At the SevenNet-0 (machine-learned potential) level, orthorhombic ordered Hf0.2Zr0.8N in Immm shows a heat of formation of -1.73 eV per atom.